PBEsol on HSE06 geometries predicts that a complex of silicon on the nitrogen site and a titanium substitutional on silicon in beta-Si3N4 (charge +2, spin 3/2, on the N site with 3 Si at a mean 1.74 Å, about Cs symmetry, nucleus: N with 3 Si at 1.74 to 1.76 Å and 1 Ti at 2.75 Å, 2.75 Å from the atom with the most spin, mean of 2 alike) (remark: the ground state is unsure) has an isotropic ¹⁴N hyperfine coupling a of 5.04 MHz, an axial ¹⁴N hyperfine coupling b (A∥ = a + 2b) of 0.59 MHz, a quadrupole coupling eQVzz/h of ¹⁴N of -1.60 MHz and a net spin on the atom (in its Voronoi cell) of 0.043 electrons.

HISS gives a carbon substitutional on oxygen in o-HfO2 (Pca21) (O sublattice position coordinated by 4 Hf atoms, mean separation 2.18 Å, total spin magnetization 1 μB (charge state -1), 0 μB (charge state -2)) (remark: such values missed their lab check) a relaxation energy (charge -1, from the geometry of charge -2) of 1.12 eV, a Huang Rhys factor (charge -1, from the geometry of charge -2) of 34, an effective phonon energy (charge -1, along the -1/-2 configuration coordinate) of 28 meV, a relaxation energy (charge -2, from the geometry of charge -1) of 1.16 eV, a Huang Rhys factor (charge -2, from the geometry of charge -1) of 34 and an effective phonon energy (charge -2, along the -1/-2 configuration coordinate) of 29 meV.

r²SCAN+rVV10 gives tetragonal P42/nmc Hf0.5Zr0.5O2 co-doped with La on 12.5% of cation sites and F on 6.25% of anion sites (σ = 0, single SQS configuration, Hf14Zr14La4O60F4) (remark: not checked against measurements; the tetragonal cell is distorted, and is tetragonal only on average) a Hill bulk modulus of 188 GPa and a Hill shear modulus of 69 GPa.

r²SCAN+rVV10 predicts that La/P-codoped HfO2 in the antipolar Pbca phase, 3.12 cation% La and 3.12 cation% P (σ = 0, single SQS configuration, Hf30LaPO64) (remark: not checked against measurements) has an energy relative to the polar Pca21 phase of 4.1 meV per formula unit.

HSE06 ΔSCF on r²SCAN geometries gives an In atom (neighbours O at 2.10, 2.11, 2.17, 2.43, 2.44 and 2.55 Å; H at 1.96 Å; nearest metal Ga at 3.20 Å; 1.96 Å from the defect) at interstitial H (charge -1; as H on metal; nearest metals In at 2.0 Å, In at 2.0 Å, Ga at 3.0 Å, Ga at 3.2 Å and In at 3.5 Å) in non-crystalline In-Ga oxide of metal composition In:Ga = 2:1 (remark: not checked against measurements; a learned potential made the glass; usually not the lowest form at this charge; includes a lasting rearrangement of the glass; without the cell's charged background, about 0.2 eV higher per unit of positive charge) a core-level In 3d binding-energy shift (relative to its element's mean in the defect-free film) of -0.19 eV.

ωB97M-V/SMD//B3LYP-D4 predicts that the aqueous cleavage of the Ge-H bond of GeH2(GeH3)-H (a cluster model of germanium) by acid hydrolysis with H3O⁺ (microsolvated by 3 additional H2O, c(etchant) = 1 mol/L, direct path without an adduct) (remark: this method missed its lab check; ωB97M-V's barriers for Ge and SiGe are far above those from measured etch rates) has a Gibbs energy barrier at 25 °C (largest rise from the reactants or any minimum reached first) of 144.1 kJ/mol, a log10 of the Eyring rate per bond in s⁻¹ (25 °C, 1 mol/L of etchant) of -12.5 and a log10 of the second-order Eyring rate constant per bond in L mol⁻¹ s⁻¹ (25 °C, dilute limit) of -12.5.

PBEsol + harmonic transition-state theory on rescaled r²SCAN geometries and vibrations gives carbon interstitial migration in W (Pm-3n) (remark: the same calculation in r2SCAN missed its lab check on diffusivities) a log10 of the diffusivity in m²/s (100 °C) of -17.4, a log10 of the diffusivity in m²/s (400 °C) of -12.6, a log10 of the diffusivity in m²/s (800 °C) of -10.4, an activation energy of diffusion (Arrhenius slope at 400 °C) of 0.80 eV and a log10 of the diffusion prefactor D0 in m²/s (400 °C) of -6.6.

HSE06 ΔSCF on r²SCAN+rVV10 geometries gives an N atom (bonded to 2 C and Hf, and to Si of the surface; one of 2 alike) of intact adsorbed Hf(NEtMe)4 on clean Si(100)-p(2×2) with buckled dimers (surface coverage 0.42 nm⁻²) (remark: its lab check passed, but had no case like this) a core-level N 1s binding energy (from the vacuum level of the adsorbate-free surface, calibrated to one measured line) of 404.27 eV.

harmonic transition-state theory on optB88-vdW//rev-vdW-DF2 gives Al(C2H5)F* → Al(C2H5)* + F* on the Al-terminated Ni2Al3(10-11) surface (remark: the same calculation in rev-vdW-DF2 missed its lab check on barriers) a log10 of the forward rate constant in s⁻¹ (200 °C) of 11.2, a log10 of the forward rate constant in s⁻¹ (300 °C) of 11.5, a log10 of the forward rate constant in s⁻¹ (400 °C) of 11.6 and a log10 of the backward rate constant in s⁻¹ (300 °C, per site at unit coverages) of 8.9.

B3LYP-D4/C-PCM with 12 explicit outer waters predicts that aqueous [Ge(C7H5O3)(OH)3(H2O)] (trigonal bipyramidal, singlet, ligand bound by 1 carboxyl O, protonated at phenolic O; ligand, in any protonation state: salicylate) has a mean bond length from Ge to the ligand's carboxyl O of 1.923 Å, a mean bond length from Ge to hydroxide of 1.780 Å, a mean bond length from Ge to water of 2.101 Å, a number of hydrogen bonds donated to the outer waters of 4 and a number of hydrogen bonds accepted from the outer waters of 5.

r2SCAN gives H interstitial near the o-HfO2(100)/a-Al2O3 interface (depth of 3.5 Å in amorphous Al2O3 from interface 1, 1 O neighbor(s) in charge state +1, 2 Al neighbor(s) in charge state -1) (remark: one site in one model; its depth differs with its charge; the same calculation in HSE06 missed its lab check) an effective correlation energy U (charge 0) of -3.12 eV.

ωB97X-D3(BJ) gives the gas-phase oxidative addition of SiH2Cl2 to the iridium complex Ir(hfac)(CO), yielding Ir(SiH2Cl)(hfac)Cl(CO) (hfac: hexafluoroacetylacetonate) a Si-Cl distance (broken bond, in the product) of 2.99 Å, a Si-Cl Mayer bond order (broken bond, in the product) of 0.15, a Ir-Si distance (new bond in the product) of 2.30 Å, a Ir-Si Mayer bond order (new bond in the product) of 0.99, a Ir-Cl distance (new bond in the product) of 2.30 Å and a Ir-Cl Mayer bond order (new bond in the product) of 0.85.

r²SCAN on HSE06 geometries gives a tungsten substitutional on gallium in InGaZnO4 (P2/m) (Ga and Zn ordered in rows, charge +1, spin 1, about Cs symmetry, nucleus: Ga with 4 O at 1.88 to 1.90 Å, 3.19 Å from the atom with the most spin) (remark: the isotropic part lacks core polarization; in a test radical the isotropic part was over 25% off the all-electron value) an isotropic ⁶⁹Ga hyperfine coupling a of 172 MHz and an axial ⁶⁹Ga hyperfine coupling b (A∥ = a + 2b) of 2.10 MHz.

HSE06 predicts that an N vacancy near the interface of SiO2 on Si3N4 (model 2) (6.3 Å into the amorphous Si3N4 from interface 2, at a site bonded to 3 Si) (remark: one site in one model; this method missed its lab check) has a transition level above valence band of amorphous Si3N4 (+2/+1) of 1.12 eV, a transition level below conduction band of amorphous Si3N4 (+2/+1) of 3.33 eV, a transition level above valence band of amorphous SiO2 (+2/+1) of 3.73 eV, a transition level below conduction band of amorphous SiO2 (+2/+1) of 3.75 eV, a transition level above valence band of amorphous Si3N4 (+1/0) of 1.52 eV and a transition level below conduction band of amorphous Si3N4 (+1/0) of 2.93 eV.

rev-vdW-DF2 predicts that Ir(EtCp)(chd) adsorbed on Ir(111) precovered with 3.7 NH per nm² (1.61 nm² cell, chd: 1,3-cyclohexadiene) (remark: the layer has a lower arrangement that the search missed; the search may have missed a lower arrangement of the layer) has a net Bader charge on the adsorbate of 0.00 e, a work function change on adsorption of -0.13 eV and a highest harmonic wavenumber of the adsorbate of 3152 cm-1.

harmonic transition-state theory on RPBE//rev-vdW-DF2 gives the reaction chd* → cyclo[CH2CHCHCHCHCH]* + H* on Ru(0001) precovered with 2.9 PF3 per nm² (1.02 nm² cell, chd: 1,3-cyclohexadiene) (remark: any barrier to entering the layer is left out; may be too fast, as any rise to the separated fragments isn't counted) a log10 of the reaction probability per collision from the gas (300 °C, if the layer doesn't block it) of -4.4.

r2SCAN predicts that a silver substitutional on aluminum in α-Al2O3 (overall spin moment 1 μB when the defect charge is +1, 2 μB when it is 0) (remark: such values missed their lab check) has an emission width at 0 K (electron capture at charge +1) of 0.67 eV.

r2SCAN predicts that a sodium substitutional on rhodium in RhSi (Pnma) (remark: not checked against measurements) has a solution energy (against bulk Na and bulk Rh) of 3.65 eV.

LAK on r²SCAN geometries gives a Zn atom (bonded to 4 O; 3.69 Å from the defect) at an O vacancy (charge +2; the missing O was bonded to 1 Ga and 3 Zn; nearest metals Zn at 2.5 Å, Zn at 2.7 Å, Zn at 2.8 Å, Zn at 2.9 Å and Ga at 3.0 Å) in non-crystalline Ga-Zn oxide of metal composition Ga:Zn = 1:2 (remark: such values missed their lab check; a learned potential made the glass; includes a lasting rearrangement of the glass; the sign means little, as η is near 1) a quadrupole coupling C_Q of ⁶⁷Zn of -24.9 MHz.

r2SCAN predicts that CdTe (F-43m) with In on 6.25% of the Cd sites (9.0×10²⁰ cm⁻³) (periodic array of neutral dopants, at the undoped r2SCAN+rVV10 lattice) (remark: not checked against measurements) has a mean linear lattice strain if the cell were freed of 0.413 %, a linear lattice strain per dopant density of 4.58 Å³ and a theoretical change in the band gap from the dopants' lattice strain alone of -0.040 eV.

r²SCAN+rVV10 gives the band of the bend of OH bonded to Si (2 modes per cell) at the reacting site before the step O-HfI3* + H2S → O-HfI2(SH)* + HI (earlier: HfI4 binds at O-H and loses I as HI) on α-cristobalite SiO2(101) with 4.9 single silanols per nm² (1.6 nm² cell) (remark: such values missed their lab check in r2SCAN+rVV10) a harmonic wavenumber of the band's lowest mode of 873 cm-1 and a harmonic wavenumber of the band's highest mode of 879 cm-1.

r²SCAN on r²SCAN+rVV10 geometries predicts that a Xe atom (bonded to La of the surface) of reacted XeF2 (split into Xe (on La) and 2 × F (on La)) on clean hexagonal La2O3(0001) (surface coverage 0.83 nm⁻²) (remark: other products may be lower) has a Bader charge of Xe (ground state) of 0.01 e.

HSE06 gives Nb on Zr's site next to Sc on Zr's site in monoclinic ZrO2 (P21/c) (charge -1, spin 1/2, about C1 symmetry, nucleus: Sc with 7 O at 2.07 to 2.32 Å, part of the defect, 3.87 Å from the atom with the most spin) (remark: transition-metal guests' couplings missed their lab check) a principal ⁴⁵Sc hyperfine value (smallest in size) of 3.01 MHz, a principal ⁴⁵Sc hyperfine value (middle in size) of 3.28 MHz, a principal ⁴⁵Sc hyperfine value (largest in size) of 5.31 MHz and a core-polarization part of the isotropic ⁴⁵Sc hyperfine coupling of -0.70 MHz.

RPBE at r²SCAN's lattice gives O on P's site next to Si on Ga's site in zinc-blende GaP (F-43m) (charge 0, Cs symmetry, local vibrational mode: the 3rd highest of 6) a harmonic wavenumber (64-site cell, one k-point) of 436 cm-1.